According to r2SCAN, NiCa4Ba2 [I4/mmm] has a saturation magnetization of 0.015 T and a spin polarization P at the Fermi energy of 22 %. According to r²SCAN+rVV10, C12H14CoN4O4S2 [P-1] has a saturation magnetization of 0.089 T.